Crystal  Case  Functional  Remark  Result
hydrogen-terminated silicon (110) with one Si-H bond per top-layer atom  etch step (*Si)(*SiH)2Si(OH) + H2O(g) + H2O(g) → (*SiH)2Si(OH)2 + *SiH + H2O(g) (H2O breaking the Si-Si back bond, with a second H2O as the proton's relay), in-plane cell area of 1.25 nm²  RPBE//r²SCAN+rVV10  r2SCAN+rVV10 missed its lab check on barriers; a higher saddle may lie on the way  E_act (adsorbed reactants → TS) 2.00 eV; TS energy relative to isolated reactants 1.74 eV; energy barrier for the back reaction from the adsorbed product complex 2.07 eV
amorphous SiO2 with 4.1 OH/nm²  reaction O-SiH2(NEt2)* → O-SiH3* + EtN=CHMe (β-hydride elimination; following O-H* + SiH2(NEt2)2 → O-SiH2(NEt2)* + HNEt2; the grafted Si is bonded to one O of the surface), surface supercell of 1.45 nm²  ωB97M-V//r²SCAN+rVV10  not checked against measurements; one patch of a glass that a learned potential made  activation energy E_a 2.92 eV; reverse barrier height with respect to the products in their adsorbed state 1.55 eV